DFT results

PtRu2 (space group I4/mmm) by r²SCAN -> density 15.58 g/cc, decomposition energy ΔEd (compound minus competing phases) 9 meV/atom, cohesion energy 6.11 eV atom⁻¹, DOS(EF) 0.81 per eV per atom